| Compound | Space group | Case | Method | Remark | σ_ideal/E |
|---|---|---|---|---|---|
| O2Si | P3121 | trigonal α-quartz lattice, stretched along [2-1-10], other strains unconstrained | r2SCAN meta-GGA | this method missed its lab check; in r2SCAN an instability sets in before the peak | 0.647 |